Simulation summary

Within MACE-MPA-0 (machine-learned potential), B2 AuMg (remark: without LO-TO splitting) is found to have a highest Γ-point phonon frequency of 184 cm^-1. Within PET-OMat-S (machine-learned potential), Sc3NiIn2 in P4/mmm is found to have a c44 of 52.24 GPa, a Poisson's ratio from the Hill-averaged bulk and shear moduli of 0.268, a polycrystalline longitudinal elastic wave velocity vl of 4.819 km s⁻¹, an isotropic aggregate VS of 2.715 km s⁻¹ and a Debye temperature from elastic constants of 329.6 K.